Calculated properties

* rhombohedral Nb₂PbO₆ (R3, rhombohedral): DFT-HSE06 theoretical VBM–CBM gap 4.08 eV
* orthorhombic Pd₂YbSi (Pnma, orthorhombic): DFT-r2SCAN average net Bader charge per Yb atom 1.50 e, average net Bader charge per Pd atom -0.80 e, average net Bader charge per Si atom 0.11 e